First-principles data

* rhombohedral KPrTe2 (space group No. 166), electrons: r2SCAN+SOC Seebeck coefficient at 600 K (doping 1e+18 per cm³) -619 μV/K, Seebeck coefficient at 600 K (doping 1e+19 per cm³) -422 μV/K, Seebeck coefficient at 600 K (doping 1e+20 per cm³) -230 μV/K, Seebeck coefficient at 600 K (doping 1e+21 per cm³) -83 μV/K
* CsSn (space group P-43n): r2SCAN energy of formation -0.42 eV/atom
* orthorhombic CaMgPd (space group No. 62): r2SCAN resistivity rise at 300 K 0.36 % per K, resistivity at 77 K 1.7 μΩ cm, resistivity of 8nm wire along best of three axes at 300 K 20 μΩ cm, current weighted mean free path at 300 K 18 nm, Drude lifetime at 300 K 24 fs, electronic thermal conductivity by Wiedemann Franz at 300 K 75 W/(m K)
* tetragonal Hf2Pt4Sb4Zr (space group No. 121), holes: HSE06+SOC Seebeck coefficient at 600 K (doping 1e+18 per cm³) 630 μV/K, Seebeck coefficient at 600 K (doping 1e+19 per cm³) 433 μV/K, Seebeck coefficient at 600 K (doping 1e+20 per cm³) 247 μV/K, Seebeck coefficient at 600 K (doping 1e+21 per cm³) 96 μV/K
* trigonal CaGeO6W (space group No. 163), T = 300 K: r2SCAN lattice thermal conductivity within one 100 nm grain (a) 4.3 W/(m K), lattice thermal conductivity within one 100 nm grain (b) 4.3 W/(m K), lattice thermal conductivity within one 100 nm grain (c) 2.1 W/(m K)
* trigonal K3NaO8Se2: HSE06 electronic permittivity 2.37, refractive index 1.54, birefringence 0.019, reflectance below the gap 0.045, electronic polarisability 16.6 Å³ per formula unit
* orthorhombic PSTb (space group No. 62), T = 600 K: r2SCAN cubic forces at classical thermal displacements percent of harmonic 23, four phonon percent of heat carrying phonons scattering 9, tunnelling percent of conductivity 7
* hexagonal K2S2 (space group No. 189): r2SCAN+rVV10 and r2SCAN strongest infrared line 179 cm-1, strongest infrared line's intensity 137 km/mol, total infrared intensity 380 km/mol, highest polar longitudinal frequency 229 cm-1